DFT results

tetragonal Sc4MgPd5 (P4/mmm, #123) by r²SCAN → avg. Bader vol. (Sc) 10.8 Å³, avg. Bader vol. (Mg) 5.8 Å³, avg. Bader vol. (Pd) 25.1 Å³